First-principles data

## AgO (P42/mmc)
r2SCAN+rVV10 results
magnetic moment per atom: 0.00 μB per atom